Calculated properties

Formula; Space group; System; Theory; Remark; Result
Hf3SiC2(0001) surface; P6_3/mmc; -; r2SCAN meta-GGA; -; surface energy 2.46 J/m2
B2 LaAg; -; -; r2SCAN meta-GGA; -; formation energy -0.26 eV/atom
rutile SnO2; P4_2/mnm; Y substitutional on Sn; the study of a defect (r²SCAN, against HSE06's band edges, with one trapped carrier's self-interaction removed); -; defect's formation energy in mid-gap, under the growth that favours it 2.23 eV
ZnP; Pbca; -; r2SCAN meta-GGA; -; volume 17.2 Å³/atom
AgHg2InS4; I-42m; -; r2SCAN meta-GGA; -; "density 6.17 g/cm³; energy above competing phases 17 meV/atom; cohesive energy 2.64 eV/atom"
LiNiTe2O8; P-1; -; r²SCAN+U; -; formation energy -1.26 eV/atom
Ti4TaO8(20-1) surface; C2/m; -; r²SCAN+U+rVV10; may be polar; surface energy 0.93 J/m2
Pt3Cu; Cmmm; -; r2SCAN meta-GGA; -; "shear modulus 88 GPa; Young's modulus 236 GPa"
ZrIr2Zn; Fm-3m; -; r2SCAN meta-GGA; -; "density 14.36 g/cm³; cohesive energy 6.09 eV/atom; states at Fermi level 0.075 per eV per atom"
β-HfMo2O8; C2/c; -; r²SCAN+rVV10, averaged at 300 K; -; mean hole mass 3.49 mₑ
Y8MnNi8Bi7; F-43m; (110) surface; r2SCAN meta-GGA; -; surface energy 1.13 J/m2
CaCrF4; I4/mcm; -; r2SCAN meta-GGA; the magnetic order is undecided; "largest atomic moment 3.06 μB; magnetisation 0.60 T; lead of parallel spins over the best other order 0.0 meV per magnetic atom"
NiCuAl(10-10) surface; P-3m1; no spin; r2SCAN meta-GGA; -; surface energy 1.93 J/m2
Cu2InBS4; I-4; -; an optimally tuned hybrid with spin-orbit coupling; -; calculated band gap 2.61 eV
Ca3AlN3; P6_3/m; -; r2SCAN meta-GGA; -; formation energy -1.14 eV/atom
ilmenite-type MgGeO3; -; neutral vacancy on the O sublattice, O-rich; r2SCAN meta-GGA; -; formation energy 5.41 eV
Ca3NCl3; P2_1/m; -; r2SCAN meta-GGA; -; bulk modulus 36 GPa
Bi2O2Te; I4/mmm; interstitial Li; the study of a defect (r²SCAN, against HSE06's band edges); -; "defect's formation energy in mid-gap, under the growth that favours it 1.26 eV; interstitial's formation energy in mid-gap, from its element -0.81 eV"
ZrSi2-type HfSi2; -; face: (0 1 0), rich: Si; r2SCAN meta-GGA; -; surface energy of the lowest termination of (010) at the Si-rich limit 1.74 J/m²
Zn15SnSi16As16P16; C2; -; r²SCANh; -; calculated band gap 0.64 eV
SrInF5; C2/c; -; HSE06 hybrid DFT; -; calculated least direct gap 6.93 eV
ScC; I4/mmm; -; r2SCAN meta-GGA; -; formation energy -0.19 eV/atom
GdSbI6; C2; -; r²SCAN+rVV10; -; formation energy -0.98 eV/atom
Ca8Mn3N8; C2/m; neutral vacancy on the N sublattice; r2SCAN meta-GGA; -; change of the net moment by a vacancy -0.97 μB